{"formula": "rhombohedral Fe₂PtNi", "sg": "R3̄m", "xc": "DFT-PBEsol", "remark": "doubtful", "electronic density of states near the Fermi level (within about 0.2 eV) [states/eV per atom]": 0.884, "spin polarisation of the electronic states near the Fermi level [%]": -60.38}
{"formula": "hexagonal FePt₉", "sg": "P6̄m2", "xc": "DFT-PBEsol", "electronic density of states near the Fermi level (within about 0.2 eV) [states/eV per atom]": 1.510, "spin polarisation of the electronic states near the Fermi level [%]": -0.58, "largest atomic spin magnetic moment [Bohr magnetons]": 2.934}